Simulation summary

When monolayer ZrSe2 on a polar monolayer of α-In2Se3-type Ga2Se3 (1×1 on 1×1 cells, the polar layer strained to fit, the polar layer's dipole away from ZrSe2, which lies on its sixfold side) is calculated with HSE06 on r2SCAN+rVV10 geometries (remark: not checked against measurements), the valence band maximum at the Γ point with respect to the top-surface vacuum level is -6.202 eV, the contribution of layer 1 from the bottom to the valence band maximum is 0.00 %, the contribution of layer 2 from the bottom to the valence band maximum is 100 %, the E_CBM(M) − E_vac (top side) is -5.041 eV, the wavefunction weight on layer 1 from the bottom at the conduction band edge E_c is 9 % and the wavefunction weight on layer 2 from the bottom at the conduction band edge E_c is 91 %.
We ran HSE06 on r2SCAN+rVV10 geometries on the AbA-BaB-AbA polytype of 3-layer MoSe2 (sites lettered from the bottom, anions in capitals) (remark: not checked against measurements) and found that its valence band maximum at the Γ point with respect to the top-surface vacuum level is -5.490 eV, its contribution of layer 1 from the bottom to the valence band maximum is 20 %, its contribution of layer 2 from the bottom to the valence band maximum is 59 %, its contribution of layer 3 from the bottom to the valence band maximum is 20 %, its conduction band minimum at 0.56 of the way along Γ–K relative to the top vacuum level is -3.885 eV and its wavefunction weight on layer 1 from the bottom at the conduction band edge E_c is 25 %.
We ran rev-vdW-DF2 with spin-orbit coupling on a 5-layer stack of WSe2 in AbA CaC AcA CaC AcA stacking (sites lettered from the bottom, anions in capitals) (remark: not checked against measurements) and found that its VBM energy at K with the top-side vacuum level set to zero is -5.032 eV, its contribution of layer 1 from the bottom to the valence band maximum is 99 %, its contribution of layer 2 from the bottom to the valence band maximum is 1 %, its contribution of layer 3 from the bottom to the valence band maximum is 0.00 %, its contribution of layer 4 from the bottom to the valence band maximum is 0.00 % and its contribution of layer 5 from the bottom to the valence band maximum is 0.00 %.
When a 5-layer stack of MoS2 in AbA BcB CaC AcA CbC stacking (sites lettered from the bottom, anions in capitals) is calculated with rev-vdW-DF2 (remark: not checked against measurements), the VBM relative to the vacuum level above is -5.609 eV and the conduction band minimum relative to the top vacuum level is -4.678 eV.